Calculated properties

1. U2Pt3Al (C2/m), (310) surface: r²SCAN vacuum work function 3.5 eV